Calculated properties

the first intermediate in the aqueous cleavage of the Zr-O bond of Zr(OH)2F-OZr(OH)3 (a cluster model of ZrO2) by HF (3 further explicit waters, etchant at 1 mol/L, a path on which the metal first binds the new group; at this point: with the bond whole and a new group other than water on the metal) was studied in ωB97M-V/SMD//B3LYP-D4, where its Wiberg bond order (WBO) of the zirconium–oxygen bond to the leaving group equals 0.83, its IAO charge on the central Zr atom equals 1.77 e and its leaving O atom charge (IAO) equals -0.84 e.

P trapped at a vacancy of Al in Ni2Al3 (P-3m1) (the lowest of the inequivalent Al sites, P next to 5 Ni and 6 Al) was studied in PBEsol on rescaled r²SCAN geometries (remark: not checked against measurements; includes the vacancy's move to another kind of site), where its interstitial P–vacancy binding energy without zero-point correction (positive = attractive) equals 3.48 eV and its vacancy trap binding energy for the phosphorus interstitial (attraction positive, r2SCAN ZPVE included) equals 3.49 eV.

Within DFT-HSE06, a zinc–vacancy defect pair (Zn_Ga–v_O) in beta-gallium(III) oxide (charge 0, spin 1/2, on the O site with 3 Ga at a mean 1.91 Å and the Ga site with 6 O at a mean 2.00 Å, about C1 symmetry, nucleus: O with 3 Ga at 1.88 to 2.03 Å and 1 Zn at 2.16 Å, 4.27 Å from the atom with the most spin) (remark: this charge is never the stable one) is found to have a smallest-magnitude principal value of the ¹⁷O hyperfine tensor of -16.1 MHz, an intermediate-magnitude principal value of the ¹⁷O hyperfine tensor of -16.3 MHz, a largest-magnitude principal value of the ¹⁷O hyperfine tensor of -22.0 MHz and a core correction A1c to the ¹⁷O Fermi-contact hyperfine coupling of 1.09 MHz.

a gallium vacancy near the interface of Si3N4 with the two polar faces of Al0.25Ga0.75N (site 5.8 Å inside Al0.25Ga0.75N from interface 1, where the metal face (0001) of Al0.25Ga0.75N meets Si3N4, with 4 N nearest neighbours) was studied in DFT-HSE06 (remark: one site in one model; the defect moves or rebonds away from this site; this method missed its lab check), where its effective Hubbard correlation energy U of the defect at charge +3 equals 0.98 eV.

Within r²SCAN on r²SCAN+rVV10 geometries, a C atom (in C4HF6; bonded to 2 F and C) of reacted hexafluorobutadiene (turned into C4HF6 (with H from the slab, on Hf and O)) on monoclinic HfO2(001) hydroxylated to 7.6 bridged OH groups/nm² (θ = 0.95 nm⁻²) (remark: other products may be lower; less sure, as electrons probably drifted into a level that the hole pulls down) is found to have an atoms-in-molecules (AIM) charge on C with the core vacancy present and its charge counted of 0.28 e and a gain in QTAIM electron population of the adsorbate due to the core hole (exaggerates the charge transfer) of 0.19.

Within r²SCAN on HSE06 geometries, Co on Hf's site in HfZrO4 (Pc) (polar orthorhombic phase, Hf and Zr in alternate (001) planes, charge -3, spin 1, about C1 symmetry, nucleus: Co with 3 O at 2.02 to 2.09 Å, part of the defect and with the most spin) is found to have a Voronoi spin population of the atom of 2.020 electrons.

Within r²SCAN ΔSCF on r²SCAN+rVV10 geometries, a Cl atom (in Cl4W; bonded to W; one of 4 alike) of the adsorbed product of the step O-H* + O-WCl5* → (O)2WCl4* + HCl (earlier: WCl6 binds at O-H and loses Cl as HCl) on amorphous SiO2 with 4.1 OH per nm² (coverage 0.69 per nm²) (remark: not checked against measurements; one small patch, and a learned potential made the glass; the surface is metastable, as it has a lower form; the product may have lower forms; less sure, as electrons probably drifted into a level that the hole pulls down) is found to have a Cl 2p3/2 XPS chemical shift referenced to the Cl atom bonded to W in the free WCl6 molecule of -1.01 eV and a final-state effect on the Cl 2p3/2 core-electron binding energy shift from Cl bonded to W in gaseous WCl6 of -0.49 eV.

Within harmonic transition-state theory on rev-vdW-DF2, Cl abstraction from adsorbed AlCpCl2, giving adsorbed AlCpCl and adsorbed Cl, on Al/Co-terminated CoAl(110) (remark: this method missed its lab check on barriers; an adsorbate's ring lies on the surface, and has nearly left its metal) is found to have a log₁₀ of the forward rate constant kf (s⁻¹) at 200 °C of 11.8, a log₁₀ of the forward rate constant kf (s⁻¹) at 300 °C of 11.9, a log₁₀ of the forward rate constant kf (s⁻¹) at 400 °C of 12.0 and a log10 of the reverse rate constant in s⁻¹ at 300 °C, per site at unit coverages of 10.4.

Within harmonic transition-state theory on optB88-vdW//rev-vdW-DF2, the reaction AlCl3* → AlCl2* + Cl* on Al-terminated RuAl(100) precovered with 1.9 dmbd per nm² (1.61 nm² cell, dmbd: 2,3-dimethylbutadiene) (remark: the same calculation in rev-vdW-DF2 missed its lab check on clean surfaces' barriers; the saddle has no imaginary mode on a rigid slab; the layer rearranges into a higher form than its reference, and a lower one may exist; may be too fast, as any rise to the separated fragments isn't counted) is found to have a log₁₀ of the forward rate constant kf (s⁻¹) at 200 °C of 1.7, a log₁₀ of the forward rate constant kf (s⁻¹) at 300 °C of 3.6, a log₁₀ of the forward rate constant kf (s⁻¹) at 400 °C of 5.0 and a base-10 logarithm of the reaction probability per incident gas molecule at 300 °C, if not blocked by the layer of 0.0.

an O vacancy defect near the interface of an amorphous SiO2 film with a β-Ga2O3(-201) substrate (5.1 Å into the amorphous SiO2 from interface 1, total charge 0, reaction: Si-Si + HF → Si-F + H-Si) was studied in r²SCAN + transition-state theory with a kT/h prefactor (remark: one path at one site in one model; an end point may not be fully relaxed; not checked against measurements), where its log10(kf/s⁻¹) with zero-point energy correction at 125 °C equals -1.8, its log10(kf/s⁻¹) with zero-point energy correction at 400 °C equals 4.5, its log10 of the reverse-reaction rate per second with zero-point vibrational energy correction, 125 °C equals -23.1 and its log10 of the reverse-reaction rate per second with zero-point vibrational energy correction, 400 °C equals -8.2.

rs-AlN with 8.33 cation% In and 8.33 cation% La (fully relaxed, single Al40In4La4N48 SQS) was studied in HSE06 on r²SCAN+rVV10 geometries (remark: this method missed its lab check), where its theoretical VBM–CBM gap (counting any defect levels) equals 3.64 eV.

interstitial H near the interface of Hf0.5Zr0.5O2/SiO2 on Si(001) (1.7 Å into the amorphous SiO2 from interface 2, the first interface of SiO2 with Hf0.5Zr0.5O2, bonded to 1 O at charge +1, bonded to 2 Hf at charge -1) was studied in DFT-r2SCAN (remark: one site in one model; shallow levels aren't counted; its depth differs with its charge), where its preferred charge state for a Fermi level at the Si valence-band edge equals 1 e and its stable defect charge at the n-type limit of the Si gap (EF = E_CBM) equals -1 e.

Within CCSD(T)//ωB97X-D3(BJ), the gas-phase dissociation Mg(OH)(OtBu) → Mg(OtBu) + OH (remark: not checked against measurements) is found to have a 0 K bond dissociation energy of 4.70 eV.

Within HISS, missing O atom with N added, near the boundary of amorphous HfO2 on amorphous InGaZn4O7 (a-HfO2 side of interface 1, d = 1.0 Å) (remark: one site in one model; a metastable level in HSE06; a nearby site is lower; a lower state of another sort isn't counted; includes a wider rearrangement of the stack; the same calculation in HSE06 missed its lab check) is found to have a +4/+3 CTL referenced to the VBM of amorphous InGaZn4O7 of 1.91 eV.

A freestanding [0001]-oriented nanowire, 0.44 nm in diameter, of Pt2Al3 (P-3m1, #164) (5-atom Al3Pt2 repeat unit) was studied in RPBE on rescaled r²SCAN geometries (remark: not checked against measurements), where its E − E_bulk per atom at 0 K equals 1.264 eV atom⁻¹ and its excess energy per unit nominal surface area at 0 K equals 1.37 J m-2.

Within DFT-r2SCAN, vacancy-mediated rhodium diffusion in iridium monosilicide (Pnma, #62) (from Rh_Si plus V_Si, ground-state pair has Rh moved to the Ir sublattice, lattice parameters b < a < c, rich-limit chemical potentials from the elements or vanishing vacancy formation energy, competing compounds neglected) (remark: this method missed its lab check; an upper bound; diffusion in real samples may be far faster) is found to have an activation energy of diffusion with equilibrium vacancies, Ir-rich of 2.31 eV and an activation energy of diffusion with equilibrium vacancies, Si-rich of 3.77 eV.

The reaction Sc (adatom) + In (top layer) → Sc (top layer) + In (adatom) (an adatom's exchange into the top layer) on clean InN (11-20) (slab model with a 1.40 nm² lateral cell) was studied in RPBE//r²SCAN+rVV10 (remark: not checked against measurements), where its kinetic barrier, largest minimum-to-TS energy rise equals 0.06 eV.

A Ga atom (neighbours O at 1.85, 1.87 and 1.90 Å; nearest metal Ga at 3.23 Å; 2.91 Å from the defect) with the most spin in its sphere at an O vacancy holding one H (charge 0; as H on metal; the missing O was bonded to 2 In, 1 Ga and 1 Zn; nearest metals In at 1.9 Å, In at 2.5 Å, Zn at 2.6 Å, Ga at 2.9 Å and Zn at 3.4 Å) in amorphous InGaZnO4 of low density (4.75 g/cm³) was studied in HSE06 on r²SCAN geometries (remark: not checked against measurements; a learned potential made the glass; it may ionize in a larger cell; this method's Ga and In couplings were 30 to 70% too small in two measured radicals; the isotropic part lacks core polarization; this form is never the stable one in HSE06), where its A_iso(⁶⁹Ga) equals 2742 MHz, its smallest-magnitude principal component of the ⁶⁹Ga HFC tensor equals 2685 MHz, its ⁶⁹Ga hyperfine principal value (intermediate in magnitude) equals 2686 MHz and its largest-magnitude principal value of the ⁶⁹Ga hyperfine tensor equals 2854 MHz.

Within DFT-PBEsol, Cu substituting for Co at the coincidence interface of Si-terminated CoSi2(111) with bcc Ta(110) (solute coverage 1 atom per 1.22 nm², 5:8 coincidence cell, 24.7° rotation, Ta strained 0.5% and -1.5%) (remark: the same calculation in r2SCAN missed its lab check; an idealized interface, with no sites tried inside the Ta; the conductor would break within itself first) is found to have a Rice-Wang strengthening energy per solute atom (positive = strengthening, negative = embrittling), solute remaining on the CoSi2 surface of -0.54 eV.

Within HSE06 ΔSCF on r²SCAN+rVV10 geometries, an O atom (in a molecule with no bond to the surface; bonded to C and Si; one of 4 alike) of intact adsorbed Si(OEt)4 on (0001) surface of β-Si3N4 with NH2 and NH coverages of 6.0 and 6.0 nm⁻² (θ = 0.67 nm⁻²) (remark: not checked against measurements) is found to have an O 1s core-level shift relative to O bonded to C and Si in gas-phase TEOS of -0.52 eV.

A zinc–nickel defect pair (Zn_Si–Ni_i) in diamond cubic silicon (charge 0, spin 1, about C3v symmetry, nucleus: Ni with 1 Zn at 2.30 Å and 6 Si at 2.48 to 2.59 Å, part of the defect and with the most spin) was studied in DD-PBE0 on HSE06 geometries (remark: transition-metal guests' couplings missed their lab check; the ground state is unsure; the orbital term is left out, and may be large), where its ⁶¹Ni anisotropic hyperfine interaction constant b (A∥ = a + 2b) equals -7.05 MHz.

Within DFT-r2SCAN, an H-decorated V_Si near the Si3N4/Si(001) interface (in the silicon, 1.2 Å away from interface 1) (remark: one site in one model; includes a wider rearrangement of the stack; the carrier is trapped on other atoms nearby; not checked against measurements) is found to have an Eb(H) at constant q = -1 (vs. free H atom, Eb > 0 means bound) of 4.01 eV, an Eb(H) at constant q = -2 (vs. free H atom, Eb > 0 means bound) of 1.27 eV, a binding energy Eb with respect to a free H atom (EF at Si mid-gap, Eb > 0 if bound) of 4.01 eV and a binding energy relative to an isolated H atom with the Fermi level at the Si conduction band minimum (positive = bound) of 4.01 eV.

the transition state of the gas-phase ligand exchange WCl6 + Al(N(CH3)2)3 → W(N(CH3)2)Cl5 + Al(N(CH3)2)2Cl (step 2 of the 2-step path with 2S+1 = 1) was studied in ωB97X-D3(BJ), where its unsigned imaginary frequency νi equals 32 1/cm and its net charge of the first reactant fragment from Hirshfeld population analysis equals 0.06 e.

Within DD-PBE0 on HSE06 geometries, a germanium–hydrogen defect pair (Ge_Y–H_i) in C-type yttria (charge +1, spin 1/2, on the Y site with 6 O at a mean 2.28 Å, about C1 symmetry, nucleus: O with 1 Ge at 1.81 Å and 3 Y at 2.33 to 2.53 Å, 1.81 Å from the atom with the most spin) (remark: this charge is never the stable one) is found to have an isotropic ¹⁷O HFCC of -31.4 MHz, an anisotropic ¹⁷O hyperfine coupling constant b (A∥ = a + 2b) of -11.2 MHz, an eQV_zz/h at the ¹⁷O nucleus of -5.80 MHz and a Voronoi spin population of the atom of 0.065 electrons.

O interstitial near the o-Hf0.5Zr0.5O2(100)/a-Al2O3 interface (4.7 Å into the orthorhombic Hf0.5Zr0.5O2 from interface 2, bonded to 1 Hf + 2 Zr at charge 0, bonded to 2 Hf + 2 Zr at charge -2, Fermi level at the VBM of orthorhombic Hf0.5Zr0.5O2, against O2 molecules) was studied in HISS (remark: one site in one model; the defect moves or rebonds away from this site; its depth differs with its charge; not checked against measurements), where its E^f (q = -1) equals 5.12 eV and its E^f (q = -2) equals 7.39 eV.

Within DFT-r2SCAN, Sb migration by the interstitial mechanism in rutile GeO2 (P42/mnm) (path: the lowest for long-range travel, charge +3) (remark: a rival form or path lies close; not checked against measurements) is found to have a minimum eigenvalue of ΔPij = Pij(saddle) − ⟨Pij(ground state)⟩, averaged over orientations, P being the elastic dipole tensor (positive for expansion) of -18.6 eV, a middle principal value of the elastic dipole difference between the transition state and the orientational average of the ground state, positive for expansion of 1.8 eV and a maximum eigenvalue of the elastic dipole difference P_saddle − ⟨Pgs⟩, with ⟨ ⟩ the average over orientations (positive = expansive) of 12.1 eV.

wurtzite-phase AlN in which arsenic occupies 2.08% of the anion positions (Al48N47As supercell, cell shape and volume relaxed to zero stress) was studied in DFT-HSE06 (remark: the same calculation in r2SCAN+rVV10 missed its lab check), where its electromechanical coupling coefficient k_t² equals 7.1 %.

Within HSE06 ΔSCF on r²SCAN+rVV10 geometries, a C atom (in C2H6Al; bonded to 3 H and Al; one of 2 alike) of the adsorbed product of the step O-H* + AlMe3 → O-AlMe2* + CH4 on Al2O3 (amorphous, 7.2 surface OH per nm²) (θ = 0.90 nm⁻²) (remark: its lab check passed, but had no case like this; one small patch, and a learned potential made the glass; the surface is metastable, as it has a lower form; the product may have lower forms) is found to have a C 1s BE (vs. E_vac of the adsorbate-free surface, one-point calibration to experiment) of 288.70 eV.

Si on C's site near the interface of nitrided SiO2 on the polar faces of 4H-SiC (6.4 Å into the 4H-SiC from interface 1, the Si face, (0001), of 4H-SiC against nitrided SiO2, at a site bonded to 4 Si) was studied in DFT-HSE06 (remark: one site in one model), where its net magnetic moment (spin only) in charge state +2 equals 0.00 μB, its shortest bond length of the Si atom, to Si, charge state +2 equals 2.162 Å and its intrinsic atomic orbital charge, Si atom, q = +2 equals -0.01 e.

the post-reaction complex of the ligand exchange SiBr3CH3 + Al(CH3)3 → SiBr2(CH3)2 + Al(CH3)2Br in the gas phase (S = 0) was studied in r²SCAN-D4//ωB97X-D3(BJ) (remark: not checked against measurements), where its H(298 K) − ΣH(free reactants, 298 K) equals -137.3 kJ mol⁻¹.

Within DD-PBE0, Cl on O's site in amorphous Ga-Zn oxide (Ga:Zn = 1:1) (at an O site originally bonded to Ga at 1.85 Å, Ga at 1.89 Å, Zn at 1.97 Å) (remark: a learned potential made the glass; not checked against measurements; one site in one model) is found to have a Fermi level, counted upwards from the conduction band minimum, at which the ion takes two electrons and parts into a neutral O vacancy and a distant ion (charge +1) of -0.63 eV.

Within PBEsol on r²SCAN geometries, a beryllium atom occupying a carbon lattice site in titanium silicon carbide (P63/mmc, #194) (remark: not checked against measurements) is found to have a Be impurity formation energy, referenced to bulk Be and diamond of 3.66 eV.